Relaxed structures from a DFT study of Zr substituting for Al at the Σ5 (210)[001] symmetric tilt grain boundary in CsCl-type NiAl; one Zr atom per 0.37 nm² of boundary, pulled along its normal at 0 K with the lateral lattice held, 88-site bicrystal 5.7 Å across at its narrowest with boundaries 14 Å apart

They can include metastable forms, forms that only their symmetry keeps from distorting, and reference structures, such as a clean host or a free molecule. Many lattices were held, and may come from another functional. Learned potentials proposed many of the starting structures, and made any amorphous part.

A periodic cell (42 Al, 44 Ni and 2 Zr atoms), relaxed in PBEsol with the lattice held, which leaves a tensile stress of 5.5 GPa along z:
88
Lattice="5.7258 0 0 2.8629 6.4016 0 0 0 29.705" pbc="T T T"
Al 3.601 4.296 0.819
Al 6.41 4.293 0.819
Ni 5.008 6.159 1.588
Ni 7.866 6.127 1.68
Al 3.602 1.659 2.061
Al 6.409 1.658 2.061
Ni 2.144 3.534 2.671
Ni 5.004 3.612 2.794
Al 3.57 5.507 3.493
Al 6.441 5.505 3.496
Ni 2.142 1.06 4.081
Ni 5.005 1.077 4.077
Al 3.557 2.974 4.73
Al 6.453 2.975 4.727
Ni 5.004 4.879 5.413
Ni 7.869 4.886 5.454
Al 0.71 0.418 6.058
Al 3.573 0.419 6.059
Ni 2.138 2.344 6.692
Ni 5.008 2.337 6.665
Al 3.577 4.272 7.382
Al 6.432 4.275 7.381
Ni 5.003 6.209 8.032
Ni 7.868 6.208 8.051
Al 3.575 1.744 8.652
Al 6.434 1.742 8.666
Ni 2.139 3.668 9.337
Ni 5.007 3.67 9.339
Al 3.575 5.588 10.005
Al 6.433 5.587 10.016
Ni 2.157 1.142 10.619
Ni 4.988 1.138 10.61
Al 3.573 3.056 11.298
Al 6.435 3.065 11.308
Ni 5.009 4.95 12.025
Ni 7.861 4.947 12.022
Al 0.709 0.502 12.499
Al 3.572 0.471 12.613
Ni 2.135 2.385 13.209
Ni 5.009 2.383 13.205
Al 3.571 4.263 14.005
Zr 6.434 4.347 14.313
Ni 4.867 6.353 14.443
Ni 8.002 6.352 14.445
Al 2.167 2.117 15.672
Al 4.976 2.114 15.671
Ni 3.569 0.253 16.442
Ni 0.711 0.284 16.533
Al 2.168 4.753 16.911
Al 4.975 4.752 16.913
Ni 6.434 2.877 17.523
Ni 3.573 2.799 17.646
Al 2.137 0.906 18.348
Al 5.008 0.904 18.346
Ni 3.572 5.332 18.929
Ni 6.435 5.351 18.933
Al 2.124 3.436 19.579
Al 5.02 3.437 19.582
Ni 0.708 1.525 20.306
Ni 3.573 1.532 20.265
Al 5.004 5.992 20.911
Al 7.867 5.993 20.91
Ni 3.569 4.073 21.516
Ni 6.439 4.066 21.545
Al 2.145 2.135 22.233
Al 5.001 2.138 22.234
Ni 0.709 0.202 22.903
Ni 3.574 0.201 22.884
Al 2.143 4.668 23.518
Al 5.002 4.665 23.504
Ni 3.57 2.739 24.191
Ni 6.438 2.742 24.189
Al 2.144 0.823 24.869
Al 5.002 0.822 24.857
Ni 3.589 5.272 25.463
Ni 6.419 5.267 25.47
Al 2.142 3.345 26.16
Al 5.004 3.354 26.151
Ni 0.716 1.463 26.874
Ni 3.567 1.461 26.879
Al 7.867 5.909 27.351
Al 5.005 5.939 27.464
Ni 3.567 4.027 28.058
Ni 6.441 4.025 28.062
Al 5.006 2.148 28.857
Zr 2.143 2.062 29.165
Ni 0.574 0.057 29.296
Ni 3.711 0.057 29.295

A periodic cell (42 Al, 44 Ni and 2 Zr atoms), relaxed in PBEsol with the lattice held, which leaves a tensile stress of 10.6 GPa along z:
88
Lattice="5.7258 0 0 2.8629 6.4016 0 0 0 30.5702" pbc="T T T"
Al 3.595 4.159 0.858
Al 6.411 4.157 0.853
Ni 5.008 6.04 1.622
Ni 7.861 6.023 1.717
Al 3.589 1.555 2.154
Al 6.417 1.552 2.151
Ni 2.139 3.443 2.759
Ni 5.003 3.514 2.88
Al 3.564 5.428 3.59
Al 6.442 5.427 3.594
Ni 2.139 0.987 4.204
Ni 5.002 1.006 4.187
Al 3.552 2.925 4.877
Al 6.452 2.925 4.875
Ni 5.001 4.85 5.563
Ni 7.866 4.866 5.63
Al 0.71 0.405 6.232
Al 3.568 0.406 6.235
Ni 2.135 2.347 6.909
Ni 5.005 2.34 6.874
Al 3.577 4.283 7.594
Al 6.425 4.286 7.593
Ni 4.998 6.227 8.266
Ni 7.866 6.222 8.268
Al 3.572 1.771 8.902
Al 6.429 1.769 8.914
Ni 2.136 3.703 9.589
Ni 5.002 3.714 9.606
Al 3.569 5.642 10.294
Al 6.432 5.644 10.297
Ni 2.151 1.212 10.913
Ni 4.986 1.208 10.9
Al 3.567 3.139 11.631
Al 6.432 3.148 11.634
Ni 5.017 5.052 12.363
Ni 7.846 5.051 12.364
Al 0.704 0.609 12.838
Al 3.569 0.595 12.956
Ni 2.117 2.521 13.611
Ni 5.02 2.52 13.614
Al 3.568 4.411 14.359
Zr 6.432 4.512 14.738
Ni 1.992 0.125 14.838
Ni 5.145 0.127 14.845
Al 2.162 2.248 16.138
Al 4.978 2.245 16.143
Ni 3.566 0.365 16.907
Ni 0.712 0.381 17.002
Al 4.985 4.849 17.44
Al 7.882 4.852 17.436
Ni 6.434 2.961 18.044
Ni 3.57 2.89 18.165
Al 2.132 0.978 18.879
Al 5.01 0.976 18.875
Ni 3.571 5.397 19.472
Ni 6.434 5.417 19.49
Al 2.122 3.479 20.16
Al 5.021 3.479 20.162
Ni 3.572 1.553 20.848
Ni 0.708 1.538 20.916
Al 5.005 5.998 21.52
Al 7.864 5.999 21.517
Ni 3.569 4.064 22.16
Ni 6.438 4.057 22.193
Al 2.148 2.118 22.879
Al 4.997 2.122 22.879
Ni 0.707 0.182 23.553
Ni 3.576 0.177 23.551
Al 2.145 4.635 24.199
Al 5.001 4.634 24.187
Ni 3.571 2.69 24.891
Ni 6.437 2.702 24.874
Al 2.141 0.76 25.582
Al 5.005 0.762 25.579
Ni 3.587 5.196 26.185
Ni 6.422 5.192 26.198
Al 2.141 3.257 26.919
Al 5.006 3.265 26.916
Ni 3.556 1.352 27.648
Ni 0.728 1.353 27.65
Al 7.87 5.796 28.123
Al 5.004 5.809 28.241
Ni 3.554 3.884 28.899
Ni 6.456 3.884 28.897
Al 5.005 1.993 29.644
Zr 2.141 1.893 30.023
Ni 3.429 6.278 30.13
Ni 6.581 6.279 30.123

A periodic cell (42 Al, 44 Ni and 2 Zr atoms), relaxed in PBEsol with the lattice held, which leaves a tensile stress of 14.8 GPa along z:
88
Lattice="5.7258 0 0 2.8629 6.4016 0 0 0 31.4354" pbc="T T T"
Al 3.587 4.046 0.897
Al 6.417 4.043 0.891
Ni 5.006 5.947 1.647
Ni 7.862 5.942 1.755
Al 0.701 1.47 2.254
Al 3.577 1.472 2.258
Ni 2.137 3.38 2.863
Ni 5.002 3.437 2.967
Al 3.563 5.368 3.684
Al 6.439 5.367 3.686
Ni 2.138 0.933 4.339
Ni 5.001 0.945 4.298
Al 3.555 2.887 5.028
Al 6.447 2.888 5.026
Ni 5 4.834 5.71
Ni 7.864 4.852 5.791
Al 0.708 0.403 6.41
Al 3.566 0.404 6.413
Ni 2.133 2.359 7.121
Ni 5.004 2.354 7.096
Al 3.577 4.305 7.801
Al 6.423 4.309 7.802
Ni 7.867 6.249 8.485
Ni 4.995 6.257 8.503
Al 3.572 1.808 9.153
Al 6.427 1.808 9.167
Ni 2.136 3.752 9.836
Ni 5 3.767 9.865
Al 3.564 5.707 10.582
Al 6.434 5.709 10.578
Ni 2.151 1.289 11.209
Ni 4.985 1.288 11.198
Al 3.565 3.233 11.957
Al 6.433 3.239 11.953
Ni 5.024 5.158 12.697
Ni 7.835 5.16 12.71
Al 0.703 0.723 13.177
Al 3.567 0.718 13.307
Ni 2.104 2.659 14
Ni 5.031 2.66 14.008
Al 3.568 4.557 14.708
Ni 1.984 0.288 15.226
Ni 5.151 0.289 15.231
Zr 6.432 4.664 15.168
Al 2.156 2.354 16.608
Al 4.985 2.351 16.614
Ni 3.567 0.449 17.364
Ni 0.711 0.455 17.472
Al 4.996 4.924 17.974
Al 7.872 4.927 17.971
Ni 6.436 3.017 18.579
Ni 3.57 2.96 18.686
Al 2.133 1.031 19.403
Al 5.009 1.029 19.401
Ni 3.572 5.452 20.015
Ni 6.434 5.465 20.057
Al 2.126 3.509 20.743
Al 5.018 3.509 20.745
Ni 3.572 1.564 21.426
Ni 0.709 1.544 21.51
Al 5.006 5.993 22.131
Al 7.865 5.994 22.128
Ni 3.569 4.042 22.815
Ni 6.439 4.038 22.84
Al 2.15 2.088 23.52
Al 4.996 2.091 23.52
Ni 0.706 0.148 24.202
Ni 3.578 0.139 24.224
Al 2.147 4.588 24.885
Al 5.001 4.588 24.871
Ni 3.574 2.629 25.584
Ni 6.438 2.644 25.553
Al 2.139 0.687 26.296
Al 5.01 0.689 26.301
Ni 3.589 5.108 26.917
Ni 6.422 5.107 26.928
Al 2.14 3.158 27.671
Al 5.008 3.163 27.675
Ni 0.738 1.235 28.428
Ni 3.549 1.239 28.415
Al 7.871 5.674 28.896
Al 5.006 5.678 29.026
Ni 3.542 3.736 29.726
Ni 6.469 3.737 29.719
Al 5.005 1.839 30.427
Zr 2.141 1.732 30.886
Ni 3.422 6.108 30.95
Ni 6.589 6.108 30.944

A periodic cell (42 Al, 44 Ni and 2 Zr atoms), relaxed in PBEsol with the lattice held, which leaves a tensile stress of 18.3 GPa along z:
88
Lattice="5.7258 0 0 2.8629 6.4016 0 0 0 32.3006" pbc="T T T"
Al 3.583 3.968 0.944
Al 6.43 3.966 0.941
Ni 5.007 5.887 1.672
Ni 7.869 5.886 1.806
Al 0.716 1.416 2.362
Al 3.57 1.417 2.367
Ni 2.143 3.347 2.977
Ni 5.007 3.384 3.057
Al 3.572 5.332 3.782
Al 6.44 5.332 3.782
Ni 5.006 0.906 4.416
Ni 2.143 0.906 4.494
Al 3.565 2.872 5.18
Al 6.445 2.872 5.178
Ni 5.005 4.834 5.858
Ni 7.867 4.852 5.949
Al 0.71 0.412 6.593
Al 3.572 0.413 6.598
Ni 2.137 2.377 7.323
Ni 5.007 2.379 7.319
Al 3.58 4.337 8.008
Al 6.426 4.34 8.011
Ni 4.996 6.297 8.746
Ni 7.871 6.286 8.705
Al 3.574 1.854 9.403
Al 6.429 1.855 9.418
Ni 2.139 3.812 10.088
Ni 4.999 3.824 10.118
Al 3.564 5.778 10.867
Al 6.438 5.778 10.853
Ni 2.153 1.366 11.502
Ni 4.984 1.369 11.499
Al 3.565 3.326 12.276
Al 6.434 3.329 12.264
Ni 5.031 5.262 13.018
Ni 7.827 5.269 13.04
Al 0.704 0.835 13.517
Al 3.566 0.833 13.661
Ni 2.093 2.795 14.372
Ni 5.043 2.796 14.379
Al 3.569 4.7 15.04
Ni 1.982 0.436 15.608
Ni 5.153 0.435 15.608
Zr 6.432 4.795 15.602
Al 2.148 2.432 17.09
Al 4.995 2.43 17.094
Ni 3.571 0.511 17.824
Ni 0.709 0.512 17.956
Al 5.007 4.98 18.515
Al 7.862 4.981 18.512
Ni 6.435 3.05 19.127
Ni 3.572 3.013 19.207
Al 2.138 1.066 19.932
Al 5.006 1.065 19.932
Ni 3.572 5.491 20.566
Ni 6.435 5.491 20.642
Al 2.133 3.525 21.328
Al 5.013 3.526 21.33
Ni 3.573 1.564 22.009
Ni 0.711 1.545 22.099
Al 5.006 5.984 22.747
Al 7.868 5.986 22.743
Ni 3.571 4.019 23.47
Ni 6.441 4.02 23.473
Al 2.152 2.057 24.161
Al 4.998 2.061 24.158
Ni 0.707 0.111 24.854
Ni 3.582 0.101 24.896
Al 2.149 4.542 25.569
Al 5.004 4.544 25.553
Ni 6.439 2.585 26.238
Ni 3.579 2.574 26.268
Al 2.14 0.62 27.003
Al 5.014 0.62 27.018
Ni 3.594 5.029 27.65
Ni 6.425 5.031 27.652
Al 2.144 3.069 28.414
Al 5.013 3.071 28.426
Ni 0.751 1.129 29.19
Ni 3.547 1.135 29.168
Al 7.873 5.562 29.668
Al 5.011 5.565 29.811
Ni 3.535 3.602 30.531
Ni 6.484 3.602 30.522
Al 5.009 1.698 31.191
Zr 2.146 1.602 31.754
Ni 3.425 5.962 31.759
Ni 6.595 5.961 31.76

A periodic cell (42 Al, 44 Ni and 2 Zr atoms), relaxed in PBEsol with the lattice held, which leaves a tensile stress of 19.7 GPa along z:
88
Lattice="5.7258 0 0 2.8629 6.4016 0 0 0 33.1658" pbc="T T T"
Al 3.563 3.99 1.102
Al 6.448 3.986 1.098
Ni 5.006 5.949 1.668
Ni 7.869 5.93 1.917
Al 0.734 1.471 2.514
Al 3.551 1.471 2.516
Ni 2.143 3.431 3.223
Ni 5.005 3.429 3.202
Al 3.585 5.412 3.918
Al 6.425 5.411 3.914
Ni 5.005 0.973 4.564
Ni 2.141 1.003 4.707
Al 3.577 2.962 5.371
Al 6.43 2.962 5.368
Ni 5.005 4.942 6.045
Ni 7.863 4.946 6.099
Al 0.699 0.509 6.792
Al 3.577 0.51 6.799
Ni 2.136 2.472 7.51
Ni 5.006 2.487 7.55
Al 3.571 4.444 8.208
Al 6.43 4.448 8.216
Ni 5.008 0 8.926
Ni 2.129 0.004 8.957
Al 3.568 1.969 9.638
Al 6.431 1.973 9.66
Ni 2.143 3.935 10.332
Ni 4.991 3.94 10.338
Al 3.563 5.916 11.111
Al 6.433 5.91 11.073
Ni 2.159 1.495 11.788
Ni 4.974 1.495 11.786
Al 3.563 3.475 12.53
Al 6.429 3.472 12.499
Ni 5.033 5.439 13.235
Ni 7.817 5.443 13.257
Al 0.701 1.006 13.838
Al 3.561 0.991 14.006
Ni 2.078 3.004 14.597
Ni 5.051 3.006 14.597
Al 3.565 4.913 15.266
Ni 2 0.612 15.962
Ni 5.124 0.611 15.955
Zr 6.427 4.913 16.092
Al 2.13 2.402 17.696
Al 5.016 2.398 17.698
Ni 3.573 0.438 18.252
Ni 0.709 0.459 18.51
Al 5.027 4.918 19.11
Al 7.843 4.918 19.107
Ni 3.572 2.961 19.798
Ni 6.435 2.957 19.822
Al 2.153 0.977 20.508
Al 4.993 0.977 20.511
Ni 3.573 5.417 21.158
Ni 6.436 5.387 21.303
Al 2.148 3.429 21.964
Al 5 3.429 21.966
Ni 3.573 1.448 22.639
Ni 0.713 1.445 22.689
Al 4.999 5.881 23.394
Al 7.878 5.883 23.387
Ni 3.572 3.906 24.144
Ni 6.442 3.921 24.104
Al 2.146 1.944 24.81
Al 5.006 1.949 24.802
Ni 3.568 6.393 25.523
Ni 6.449 6.39 25.551
Al 5.009 4.425 26.231
Al 2.146 4.421 26.254
Ni 3.586 2.454 26.93
Ni 6.433 2.458 26.926
Al 2.144 0.487 27.668
Al 5.014 0.48 27.705
Ni 3.604 4.901 28.377
Ni 6.418 4.901 28.378
Al 2.147 2.925 29.093
Al 5.013 2.922 29.124
Ni 3.543 0.962 29.832
Ni 0.76 0.956 29.853
Al 7.875 5.395 30.425
Al 5.015 5.408 30.593
Ni 3.525 3.396 31.193
Ni 6.498 3.4 31.195
Al 5.012 1.49 31.86
Ni 3.45 5.79 32.541
Ni 6.578 5.789 32.547
Zr 2.15 1.483 32.672

A periodic cell (42 Al, 44 Ni and 2 Zr atoms), relaxed in RPBE with the lattice held, which leaves a compressive stress of 1.3 GPa along z:
88
Lattice="5.8323 0 0 2.9162 6.5207 0 0 0 29.3764" pbc="T T T"
Al 3.677 4.468 0.804
Al 6.524 4.466 0.806
Ni 5.101 6.345 1.588
Ni 8.017 6.289 1.683
Al 3.685 1.748 2.009
Al 6.515 1.749 2.008
Ni 2.186 3.641 2.628
Ni 5.098 3.728 2.757
Al 3.645 5.645 3.464
Al 6.555 5.645 3.464
Ni 2.183 1.121 4.033
Ni 5.1 1.131 4.039
Al 3.626 3.047 4.673
Al 6.572 3.05 4.669
Ni 5.098 4.974 5.367
Ni 8.017 4.976 5.381
Al 0.723 0.422 5.994
Al 3.642 0.424 5.994
Ni 2.177 2.372 6.611
Ni 5.104 2.366 6.592
Al 3.64 4.326 7.304
Al 6.557 4.329 7.303
Ni 5.099 6.291 7.948
Ni 8.014 6.293 7.97
Al 3.642 1.735 8.559
Al 6.555 1.73 8.576
Ni 2.179 3.683 9.242
Ni 5.102 3.681 9.237
Al 3.643 5.624 9.896
Al 6.554 5.619 9.914
Ni 2.204 1.08 10.508
Ni 5.076 1.079 10.507
Al 3.642 3.025 11.17
Al 6.556 3.033 11.187
Ni 5.093 4.939 11.896
Ni 8.02 4.936 11.892
Al 0.725 0.41 12.38
Al 3.64 0.356 12.495
Ni 5.089 2.302 13.045
Ni 2.193 2.304 13.05
Al 3.64 4.206 13.897
Zr 6.555 4.276 14.161
Ni 4.964 6.317 14.302
Ni 8.149 6.315 14.301
Al 2.216 2.048 15.495
Al 5.064 2.047 15.492
Ni 3.64 0.168 16.274
Ni 0.724 0.224 16.371
Al 2.225 4.764 16.699
Al 5.056 4.766 16.7
Ni 6.555 2.872 17.318
Ni 3.642 2.785 17.445
Al 2.186 0.869 18.152
Al 5.095 0.869 18.152
Ni 3.64 5.384 18.728
Ni 6.558 5.393 18.722
Al 2.168 3.465 19.358
Al 5.114 3.467 19.362
Ni 0.723 1.539 20.069
Ni 3.643 1.541 20.055
Al 5.098 6.091 20.682
Al 8.017 6.093 20.683
Ni 3.636 4.149 21.281
Ni 6.563 4.142 21.3
Al 2.184 2.186 21.992
Al 5.1 2.188 21.992
Ni 3.642 0.224 22.636
Ni 0.727 0.221 22.659
Al 5.098 4.78 23.248
Al 2.185 4.785 23.265
Ni 3.638 2.834 23.925
Ni 6.562 2.832 23.93
Al 2.187 0.895 24.603
Al 5.097 0.89 24.585
Ni 3.663 5.437 25.196
Ni 6.537 5.435 25.197
Al 2.185 3.482 25.876
Al 5.099 3.489 25.857
Ni 0.72 1.578 26.58
Ni 3.648 1.577 26.584
Al 8.016 6.105 27.071
Al 5.1 6.159 27.183
Ni 3.654 4.212 27.733
Ni 6.546 4.211 27.738
Al 5.101 2.308 28.586
Zr 2.185 2.241 28.848
Ni 0.594 0.201 28.99
Ni 3.774 0.199 28.991

A periodic cell (42 Al, 44 Ni and 2 Zr atoms), relaxed in RPBE with the lattice held, which leaves a tensile stress of 4.7 GPa along z:
88
Lattice="5.8323 0 0 2.9162 6.5207 0 0 0 30.2577" pbc="T T T"
Al 3.672 4.357 0.842
Al 6.526 4.355 0.842
Ni 5.101 6.251 1.635
Ni 8.013 6.216 1.727
Al 3.672 1.669 2.098
Al 6.525 1.668 2.096
Ni 2.183 3.571 2.714
Ni 5.098 3.656 2.85
Al 3.635 5.586 3.568
Al 6.561 5.585 3.571
Ni 2.181 1.062 4.163
Ni 5.098 1.081 4.158
Al 3.621 3.011 4.82
Al 6.574 3.012 4.818
Ni 5.096 4.949 5.52
Ni 8.014 4.957 5.565
Al 0.723 0.405 6.173
Al 3.639 0.407 6.175
Ni 2.177 2.367 6.819
Ni 5.1 2.36 6.791
Al 3.642 4.329 7.524
Al 6.551 4.333 7.523
Ni 5.094 6.302 8.183
Ni 8.014 6.302 8.202
Al 3.64 1.755 8.814
Al 6.552 1.753 8.827
Ni 2.177 3.712 9.513
Ni 5.099 3.715 9.515
Al 3.64 5.668 10.192
Al 6.551 5.667 10.203
Ni 2.195 1.139 10.813
Ni 5.08 1.135 10.804
Al 3.638 3.087 11.51
Al 6.553 3.097 11.524
Ni 5.1 5.017 12.246
Ni 8.007 5.015 12.242
Al 0.721 0.489 12.728
Al 3.637 0.452 12.84
Ni 2.179 2.408 13.462
Ni 5.096 2.406 13.457
Al 3.637 4.33 14.265
Zr 6.554 4.408 14.588
Ni 4.96 6.461 14.711
Ni 8.147 6.461 14.714
Al 2.211 2.159 15.971
Al 5.066 2.157 15.971
Ni 3.636 0.263 16.763
Ni 0.725 0.298 16.855
Al 2.212 4.846 17.225
Al 5.066 4.845 17.227
Ni 6.554 2.943 17.843
Ni 3.64 2.857 17.979
Al 2.177 0.928 18.699
Al 5.102 0.927 18.697
Ni 3.639 5.433 19.287
Ni 6.556 5.452 19.293
Al 2.164 3.502 19.947
Al 5.117 3.503 19.949
Ni 3.642 1.565 20.649
Ni 0.723 1.556 20.694
Al 5.099 6.107 21.304
Al 8.015 6.108 21.303
Ni 6.561 4.146 21.948
Ni 3.637 4.154 21.921
Al 2.187 2.18 22.651
Al 5.096 2.184 22.653
Ni 0.724 0.211 23.331
Ni 3.643 0.211 23.312
Al 5.098 4.758 23.943
Al 2.185 4.761 23.956
Ni 3.638 2.798 24.643
Ni 6.562 2.801 24.642
Al 2.187 0.847 25.332
Al 5.098 0.846 25.321
Ni 3.658 5.378 25.933
Ni 6.542 5.374 25.942
Al 5.1 3.426 26.638
Al 2.184 3.417 26.653
Ni 0.73 1.498 27.371
Ni 3.638 1.496 27.375
Al 8.016 6.024 27.857
Al 5.1 6.062 27.969
Ni 3.641 4.107 28.586
Ni 6.558 4.105 28.59
Al 5.101 2.183 29.394
Zr 2.184 2.106 29.717
Ni 0.591 0.052 29.842
Ni 3.777 0.053 29.84

A periodic cell (42 Al, 44 Ni and 2 Zr atoms), relaxed in RPBE with the lattice held, which leaves a tensile stress of 9.0 GPa along z:
88
Lattice="5.8323 0 0 2.9162 6.5207 0 0 0 31.139" pbc="T T T"
Al 3.667 4.219 0.881
Al 6.53 4.216 0.876
Ni 5.104 6.132 1.669
Ni 8.01 6.113 1.767
Al 0.704 1.561 2.191
Al 3.66 1.564 2.194
Ni 2.182 3.48 2.805
Ni 5.099 3.559 2.937
Al 3.632 5.508 3.666
Al 6.564 5.507 3.67
Ni 2.181 0.988 4.29
Ni 5.098 1.008 4.272
Al 3.619 2.961 4.97
Al 6.576 2.962 4.969
Ni 5.096 4.921 5.672
Ni 8.014 4.938 5.744
Al 0.725 0.392 6.351
Al 3.637 0.394 6.353
Ni 2.177 2.369 7.038
Ni 5.099 2.362 7.004
Al 3.646 4.34 7.739
Al 6.547 4.344 7.739
Ni 5.093 6.321 8.42
Ni 8.015 6.316 8.422
Al 3.641 1.783 9.067
Al 6.551 1.781 9.079
Ni 2.177 3.75 9.77
Ni 5.098 3.761 9.787
Al 3.637 5.726 10.485
Al 6.554 5.727 10.487
Ni 2.193 1.213 11.113
Ni 5.083 1.209 11.099
Al 3.637 3.175 11.848
Al 6.555 3.184 11.855
Ni 5.112 5.125 12.585
Ni 7.996 5.124 12.586
Al 0.72 0.602 13.074
Al 3.639 0.581 13.19
Ni 2.167 2.552 13.87
Ni 5.11 2.551 13.873
Al 3.638 4.488 14.623
Zr 6.556 4.577 15.019
Ni 2.039 0.121 15.113
Ni 5.239 0.121 15.121
Al 2.21 2.296 16.445
Al 5.073 2.294 16.451
Ni 3.637 0.382 17.24
Ni 0.731 0.4 17.336
Al 5.08 4.949 17.764
Al 8.037 4.952 17.759
Ni 6.56 3.033 18.373
Ni 3.643 2.954 18.508
Al 2.176 1.006 19.24
Al 5.11 1.005 19.236
Ni 3.643 5.505 19.84
Ni 6.56 5.525 19.858
Al 2.165 3.552 20.538
Al 5.122 3.552 20.54
Ni 3.644 1.594 21.24
Ni 0.727 1.576 21.315
Al 5.105 6.12 21.922
Al 8.016 6.121 21.92
Ni 6.564 4.144 22.607
Ni 3.642 4.152 22.574
Al 2.194 2.17 23.307
Al 5.095 2.173 23.309
Ni 0.726 0.196 23.991
Ni 3.648 0.191 23.99
Al 2.19 4.731 24.649
Al 5.099 4.73 24.637
Ni 6.564 2.763 25.339
Ni 3.643 2.751 25.357
Al 2.186 0.785 26.057
Al 5.104 0.787 26.055
Ni 3.658 5.304 26.669
Ni 6.548 5.3 26.683
Al 2.186 3.328 27.425
Al 5.104 3.337 27.417
Ni 0.744 1.386 28.156
Ni 3.629 1.387 28.156
Al 8.021 5.909 28.643
Al 5.102 5.93 28.759
Ni 3.631 3.96 29.444
Ni 6.574 3.959 29.439
Al 5.103 2.023 30.193
Zr 2.185 1.934 30.59
Ni 3.501 6.39 30.689
Ni 6.702 6.391 30.682

A periodic cell (42 Al, 44 Ni and 2 Zr atoms), relaxed in RPBE with the lattice held, which leaves a tensile stress of 12.6 GPa along z:
88
Lattice="5.8323 0 0 2.9162 6.5207 0 0 0 32.0203" pbc="T T T"
Al 3.66 4.11 0.921
Al 6.538 4.108 0.914
Ni 5.103 6.048 1.693
Ni 8.012 6.043 1.806
Al 0.718 1.487 2.3
Al 3.649 1.49 2.305
Ni 2.181 3.429 2.912
Ni 5.101 3.489 3.026
Al 3.634 5.456 3.76
Al 6.565 5.456 3.763
Ni 2.183 0.94 4.429
Ni 5.099 0.954 4.388
Al 3.624 2.933 5.124
Al 6.574 2.932 5.122
Ni 5.098 4.913 5.818
Ni 8.014 4.934 5.908
Al 0.726 0.4 6.533
Al 3.637 0.401 6.537
Ni 5.101 2.388 7.227
Ni 2.178 2.393 7.255
Al 3.648 4.375 7.95
Al 6.545 4.378 7.95
Ni 8.017 6.354 8.642
Ni 5.092 6.364 8.664
Al 3.643 1.832 9.322
Al 6.549 1.833 9.336
Ni 2.179 3.813 10.021
Ni 5.096 3.829 10.052
Al 3.633 5.805 10.779
Al 6.558 5.807 10.772
Ni 2.193 1.304 11.414
Ni 5.081 1.303 11.403
Al 3.635 3.284 12.178
Al 6.555 3.291 12.179
Ni 5.117 5.247 12.92
Ni 7.986 5.25 12.934
Al 0.718 0.734 13.42
Al 3.637 0.719 13.546
Ni 2.154 2.709 14.263
Ni 5.119 2.71 14.273
Al 3.636 4.652 14.975
Ni 2.031 0.297 15.503
Ni 5.243 0.297 15.509
Zr 6.554 4.742 15.462
Al 2.201 2.408 16.924
Al 5.079 2.406 16.931
Ni 3.635 0.469 17.705
Ni 0.727 0.474 17.817
Al 5.09 5.026 18.316
Al 8.022 5.029 18.311
Ni 6.558 3.088 18.922
Ni 3.639 3.027 19.035
Al 2.174 1.061 19.774
Al 5.105 1.06 19.771
Ni 3.64 5.563 20.398
Ni 6.556 5.576 20.441
Al 2.166 3.584 21.133
Al 5.114 3.584 21.134
Ni 3.641 1.604 21.83
Ni 0.724 1.583 21.918
Al 5.102 6.115 22.547
Al 8.013 6.117 22.544
Ni 3.638 4.129 23.238
Ni 6.561 4.124 23.264
Al 2.193 2.138 23.961
Al 5.09 2.142 23.961
Ni 0.721 0.161 24.652
Ni 3.647 0.152 24.674
Al 2.189 4.684 25.346
Al 5.096 4.683 25.332
Ni 6.56 2.704 26.032
Ni 3.642 2.688 26.064
Al 2.18 0.709 26.782
Al 5.105 0.711 26.789
Ni 3.657 5.213 27.415
Ni 6.545 5.212 27.424
Al 2.183 3.225 28.189
Al 5.104 3.232 28.189
Ni 0.752 1.266 28.943
Ni 3.621 1.268 28.93
Al 8.02 5.782 29.429
Al 5.101 5.797 29.556
Ni 3.619 3.807 30.282
Ni 6.585 3.808 30.274
Al 5.102 1.865 30.984
Zr 2.185 1.775 31.472
Ni 3.496 6.22 31.519
Ni 6.708 6.22 31.513
